Calculated properties

TeO3 (C2/m), sheet, 3 layers
functional: r2SCAN+D3(BJ)
hole mass (harmonic mean over directions): 5.491 m_e

Ba3CaMg (Cmcm), (010) surface, 12.1 Å film
functional: HSE06
calculated band gap: 0.00 eV

tetragonal SrPtAl2Si (I4mm), (100)-oriented surface, 6.3-Å-thick slab
functional: HSE06
calculated band gap: 0.00 eV

KAg3ZrS4 (P-43m)
functional: HSE06
calculated band gap: 2.41 eV

tetragonal Sc3Rh2Pt (P4/mmm), (110)-oriented surface, 9.1-Å-thick slab
functional: SevenNet-0 (machine-learned potential)
surface energy: 1.24 J/m2

ilmenite-type NaMnCl3, (0001)-oriented surface, 12.3-Å-thick slab
functional: r2SCAN+rVV10
remark: doubtful: the result may have an error that comes from the set-up or the analysis
largest spin moment on one atom: 4.549 μB

Y2Pt3CuGa4 (P-4m2), neutral Pt-on-Ga antisite (site 3 of 3), 30-atom cell
functional: r²SCAN
mean outward shift of the defect site's first shell of neighbours: 0.046 Å
largest shift of a host atom: 0.518 Å

orthorhombic Ti3SiO8 (Immm)
functional: MACE-MPA-0 (machine-learned potential)
shear modulus (Hill average): 118.2 GPa
Young's modulus (Hill average): 300.8 GPa
Poisson's ratio (Hill average): 0.272
longitudinal speed of sound in a polycrystal: 9.515 km/s
transverse speed of sound in a polycrystal: 5.323 km/s
elastic Debye temperature: 820.5 K